Computed values

methylated a-SiO2 representing SiOCH, with surface densities of 2.8 nm⁻² for Si-CH3 and 1.4 nm⁻² for OH, N2H4 adsorbed on a full inhibitor layer of acetic acid (bound by AcOH + OH* → C2H3O2* + H2O; 0.7 per nm²), 1.45 nm² cell, gas at 10 Pa
functional: transition-state theory on HSE06-D3(BJ)//r²SCAN+rVV10
remark: r2SCAN+rVV10 missed its lab check on layers' densities and losses; one patch of a glass that a learned potential made; the slab may have a lower form
base-10 logarithm of the equilibrium fractional coverage of the intact adsorbate at 250 °C, without reactions: -8.9

amorphous WO3 slab with a surface OH density of 4.1 per nm², modeling the native oxide on tungsten, MoO2Cl2 adsorbed on a full inhibitor layer of trimethoxy(propyl)silane (bound by Si(nPr)(OMe)3 + H* → SiC5H13O2* + CH4O; 2.0 per nm²), 1.46 nm² cell, gas at 10 Pa
functional: transition-state theory on ωB97M-V//r²SCAN+rVV10
remark: not checked against measurements; one patch of a glass that a learned potential made; with estimated vibrations
base-10 logarithm of the equilibrium fractional coverage of the intact adsorbate at 400 °C, without reactions: -8.5

Ru(0001) (clean surface), dimethylbis(methylcyclopentadienyl)hafnium adsorbed on a full inhibitor layer of butanethiol (bound by BuSH → C4H9S* + ½ H2; 5.7 per nm²), less one molecule per cell,, 1.57 nm² cell, gas at 10 Pa
functional: transition-state theory on rev-vdW-DF2//r²SCAN+rVV10
remark: not checked against measurements; with estimated vibrations
base-10 logarithm of the equilibrium fractional coverage of the intact adsorbate at 250 °C, without reactions: -9.3

aminated monoclinic HfO2(001) with 3.8 × 10¹⁴ cm⁻² bridging NH2 and 3.8 × 10¹⁴ cm⁻² bridging OH, HfCl4 adsorbed on a full inhibitor layer of butanethiol (bound by BuSH + NH2* → C4H9S* + NH3; 3.8 per nm²), 1.06 nm² cell, gas at 10 Pa
functional: transition-state theory on rev-vdW-DF2//r²SCAN+rVV10
remark: not checked against measurements; the slab has a lower form; with estimated vibrations
base-10 logarithm of the equilibrium fractional coverage of the intact adsorbate at 250 °C, without reactions: -10.6

W(110) (clean surface), tetrakis(dimethylamido)hafnium adsorbed on a full inhibitor layer of 1-hexene (bound by BuCHCH2 → C6H11* + ½ H2; 3.4 per nm²), less one molecule per cell,, 1.48 nm² cell, gas at 10 Pa
functional: transition-state theory on optB88-vdW//r²SCAN+rVV10
remark: not checked against measurements; with estimated vibrations
base-10 logarithm of the equilibrium fractional coverage of the intact adsorbate at 250 °C, without reactions: -5.0

β-Si3N4(0001) with 6.0 OH and 6.0 NH per nm², carrying the product of O-H* + Ru(acac)2(CO)2 → O-Ru(acac)(CO)2* + Hacac, H2 adsorbed, 1.50 nm² cell, gas at 10 Pa
functional: transition-state theory on ωB97M-V//r²SCAN+rVV10
remark: not checked against measurements; the precursor's own reaction is doubtful; the slab has a lower form
base-10 logarithm of the equilibrium fractional coverage of the intact adsorbate at 250 °C, without reactions: -7.6

TiN(111), with a full layer of O in the places of the next N, and H on one O in three, HfCl4 adsorbed on a full inhibitor layer of 3-hexyne (bound by hexyne + H* → C6H11*; 3.1 per nm²), 1.62 nm² cell, gas at 10 Pa
functional: transition-state theory on optB88-vdW//r²SCAN+rVV10
remark: not checked against measurements; with estimated vibrations
base-10 logarithm of the equilibrium fractional coverage of the intact adsorbate at 250 °C, without reactions: -8.1

Cu(111) (clean surface), bis(ethylcyclopentadienyl)ruthenium adsorbed on a full inhibitor layer of butylsilane (bound by SiH3(nBu) → SiC4H11* + ½ H2; 6.1 per nm²), less one molecule per cell,, 1.48 nm² cell, gas at 10 Pa
functional: transition-state theory on optB88-vdW//r²SCAN+rVV10
remark: not checked against measurements; with estimated vibrations
base-10 logarithm of the equilibrium fractional coverage of the intact adsorbate at 250 °C, without reactions: -4.4

bare TiC(100) surface, tricarbonyl(trimethylenemethane)ruthenium adsorbed on a full inhibitor layer of butanethiol (bound by BuSH → C4H9S* + H*; 2.5 per nm²), less one molecule per cell,, 1.21 nm² cell, gas at 10 Pa
functional: transition-state theory on rev-vdW-DF2//r²SCAN+rVV10
remark: not checked against measurements; with estimated vibrations
base-10 logarithm of the equilibrium fractional coverage of the intact adsorbate at 250 °C, without reactions: -2.9

amorphous Al2O3 with 7.2 OH per nm², H2 adsorbed on a full inhibitor layer of 2,2,6,6-tetramethyl-3,5-heptanedione (enol) (bound by Hthd + OH* → C11H19O2* + H2O; 1.8 per nm²), 1.11 nm² cell, gas at 10 Pa
functional: transition-state theory on rev-vdW-DF2//r²SCAN+rVV10
remark: r2SCAN+rVV10 missed its lab check on layers' densities and losses; one patch of a glass that a learned potential made; the slab has a lower form
base-10 logarithm of the equilibrium fractional coverage of the intact adsorbate at 250 °C, without reactions: -8.3

Cu2O(100) with 5.6 bridging OH per nm² (a model of copper's native oxide), carrying the product of Ru(cymene)(chd) → C16H21Ru* + H* (by C-H scission, and then H2O leaves to the gas, taking the surface's OH with it), H2 adsorbed, 1.43 nm² cell, gas at 10 Pa
functional: transition-state theory on r²SCAN+rVV10
remark: not checked against measurements; the precursor's own reaction is doubtful
base-10 logarithm of the equilibrium fractional coverage of the intact adsorbate at 250 °C, without reactions: -8.3